{"compound": "SnHoGe", "space_group": "No. 63", "method": "r²SCAN", "unscreened plasma energy of free electrons [eV]": 5.39, "least unscreened plasma energy over polarisations [eV]": 3.52, "lowest plasmon [eV]": 14.99, "plasmonic quality −ε1/ε2 at 633 nm": 0.11, "sunlight absorbed by an opaque piece [%]": 40, "daylight through a 10 nm film [%]": 28}
{"compound": "Ga2Au10Ca", "space_group": "No. 69", "method": "r²SCAN", "interband ε2 (0.5 eV)": 107, "interband ε2 (0.75 eV)": 79, "interband ε2 (1 eV)": 53, "interband ε2 (1.25 eV)": 34, "interband ε2 (1.5 eV)": 25, "interband ε2 (2 eV)": 15}
{"compound": "TaCrIr2", "space_group": "I4/mmm", "method": "r²SCAN", "interband ε2 (0.5 eV)": 51, "interband ε2 (0.75 eV)": 52, "interband ε2 (1 eV)": 48, "interband ε2 (1.25 eV)": 35, "interband ε2 (1.5 eV)": 30, "interband ε2 (2 eV)": 26}
{"compound": "IrFeHfSc", "space_group": "No. 216", "method": "r²SCAN", "magnetic moment [μB per atom]": 0.00}
{"compound": "PuNpLi2F8", "space_group": "No. 82", "method": "r²SCAN", "formation energy [eV per atom]": -3.81}
{"compound": "Na3TeF", "space_group": "No. 221", "method": "r²SCAN shifted to the HSE06 gap", "refractive index at long wavelengths": 1.98, "electronic permittivity": 3.93, "refractive index at 589 nm": 2.08, "Abbe number": 14, "onset of direct absorption at 1 per μm [eV]": 3.51, "calculated onset above band gap [eV]": 0.31}
{"compound": "Ni3SrBa", "space_group": "No. 156", "method": "r²SCAN+rVV10", "bulk modulus [GPa]": 37}
{"compound": "Al(OH)2At·2H2O", "space_group": "No. 15", "method": "r²SCAN+rVV10", "electron density of states mass [m_e]": 0.34, "effective density of conduction states at 300 K [per cm³]": 5e+18, "distance to the next conduction band [eV]": 1.96, "hole mass [m_e]": 6.2, "hole density of states mass [m_e]": 11, "effective density of valence states at 300 K [per cm³]": 9.7e+20}
{"compound": "Ir2YP", "space_group": "No. 141", "method": "r²SCAN", "mean Bader basin volume (Y) [Å³]": 14.0, "mean Bader basin volume (Ir) [Å³]": 20.7, "mean Bader basin volume (P) [Å³]": 13.7}
{"compound": "CuSc2La", "space_group": "No. 123", "method": "r²SCAN", "states at the Fermi level [per eV per atom]": 1.21}
{"compound": "CuIrHf4", "space_group": "No. 123", "system": "193Ir nuclear gamma resonance (NGR) spectrum", "method": "r²SCAN", "isomer shift against Ir metal (Ir) [mm/s]": 1.32}
{"compound": "MnNiNaTe3", "space_group": "No. 11", "method": "r²SCAN", "electrons per atom (filled shells, Ni 3d)": 8.8, "band centre from the Fermi level (filled shells, Ni 3d) [eV]": -2.04, "electrons per atom (filled shells, Mn 3d)": 5.5, "band centre from the Fermi level (filled shells, Mn 3d) [eV]": -3.41, "electrons per atom (filled shells, Te 5s)": 1.9, "band centre from the Fermi level (filled shells, Te 5s) [eV]": -11.27}
{"compound": "InCa3O", "space_group": "No. 221", "method": "r²SCAN", "calculated band gap [eV]": 0.00}
{"compound": "InLiKF5", "space_group": "No. 15", "method": "r²SCAN + spin-orbit coupling", "valence spin splitting [meV]": 0.00, "valence spin splitting coefficient α [eV Å]": 0.00, "conduction spin splitting [meV]": 0.00, "conduction spin splitting coefficient α [eV Å]": 0.00}
{"compound": "BaCeAuSe2S", "space_group": "Cmcm", "method": "r²SCAN+rVV10", "magnetic moment [μB per atom]": 0.00}
{"compound": "SnAu14Sb", "space_group": "No. 38", "method": "r²SCAN", "electrons per atom (filled shells, Au 5d)": 9.7, "band centre from the Fermi level (filled shells, Au 5d) [eV]": -4.34, "electrons per atom (filled shells, Sn 5s)": 1.7, "band centre from the Fermi level (filled shells, Sn 5s) [eV]": -7.22, "electrons per atom (filled shells, Sn 5p)": 2.7, "band centre from the Fermi level (filled shells, Sn 5p) [eV]": -3.62}
{"compound": "InTe5", "space_group": "Cm", "method": "r²SCAN+rVV10", "shear modulus [GPa]": 5.1, "Young's modulus [GPa]": 14.6, "Poisson ratio": 0.44, "density [g/cm³]": 6.66, "hydrostatic bulk modulus [GPa]": 38.6, "universal anisotropy index": 2.1}
{"compound": "NpMnLi2Cl8", "space_group": "No. 10", "method": "r²SCAN+U+rVV10 shifted to the HSE06 gap", "refractive index at long wavelengths": 1.84, "electronic permittivity": 3.38, "refractive index at 589 nm": 1.89, "birefringence at long wavelengths": 0.057, "birefringence at 589 nm": 0.063, "onset of direct absorption at 1 per μm [eV]": 3.34}
{"compound": "Ba4O3", "space_group": "No. 215", "method": "HSE06", "calculated band gap [eV]": 0.45}
{"compound": "Tm2HoK3S6", "space_group": "No. 12", "method": "r²SCAN+rVV10", "mean Bader charge (K) [e]": 0.80, "mean Bader charge (Ho) [e]": 1.97, "mean Bader charge (Tm) [e]": 1.99, "mean Bader charge (S) [e]": -1.39}
{"compound": "Ba2YAlO5", "space_group": "P21/c", "method": "r²SCAN + spin-orbit coupling", "valence spin splitting [meV]": 0.00, "valence spin splitting coefficient α [eV Å]": 0.00, "conduction spin splitting [meV]": 0.00, "conduction spin splitting coefficient α [eV Å]": 0.00}
{"compound": "Zn5Zr", "space_group": "No. 65", "method": "r²SCAN", "calculated band gap [eV]": 0.00}
{"compound": "SnTi3Ca4Si4O20", "space_group": "No. 2", "method": "r²SCAN", "formation energy [eV per atom]": -3.18}
{"compound": "FeCu6O8", "space_group": "No. 225", "method": "r²SCAN+U", "states at the Fermi level per eV per atom of its element (Cu 3d)": 0.008, "states at the Fermi level per eV per atom of its element (Fe 3d)": 0.003, "states at the Fermi level per eV per atom of its element (O 2p)": 0.012}
{"compound": "ZnRhLa3", "space_group": "No. 12", "method": "r²SCAN", "colour CIELAB (L*)": 81, "colour CIELAB (a*)": -1, "colour CIELAB (b*)": 6, "colour CIELAB (C*)": 6}
{"compound": "CoPdP2O7", "space_group": "C2", "method": "r²SCAN+U", "calculated band gap [eV]": 0.99}
{"compound": "Ti2Zr3Pb5O15", "space_group": "No. 8", "method": "r²SCAN", "mean Bader basin volume (Pb) [Å³]": 20.7, "mean Bader basin volume (Zr) [Å³]": 10.0, "mean Bader basin volume (Ti) [Å³]": 7.1, "mean Bader basin volume (O) [Å³]": 13.2}
{"compound": "WNbTa", "space_group": "No. 63", "method": "r²SCAN", "mean Bader basin volume (Ta) [Å³]": 16.7, "mean Bader basin volume (Nb) [Å³]": 15.4, "mean Bader basin volume (W) [Å³]": 19.5}
{"compound": "Pr3Li4Ge4", "space_group": "No. 71", "method": "r²SCAN", "elastic constant (C44) [GPa]": 34.2, "elastic constant (C55) [GPa]": 51.3, "elastic constant (C66) [GPa]": 61.3}
{"compound": "Al8Zr3Y", "space_group": "No. 156", "method": "r²SCAN", "colour CIELAB (L*)": 79, "colour CIELAB (a*)": 0.00, "colour CIELAB (b*)": 1, "colour CIELAB (C*)": 1}
{"compound": "NpBi2O6", "space_group": "No. 58", "method": "r²SCAN", "energy above hull [meV/atom]": 69, "cohesive energy [eV/atom]": 4.94, "density [g/cm³]": 8.18, "formation energy with spin-orbit coupling [eV/atom]": -1.969}
{"compound": "ZnBi2Se4", "space_group": "No. 12", "method": "r²SCAN+rVV10", "gap slope with pressure [meV/GPa]": -49.6, "calculated gap slope with log volume [eV]": 1.80, "calculated least direct gap slope with log volume [eV]": 2.15, "hydrostatic bulk modulus [GPa]": 36.2}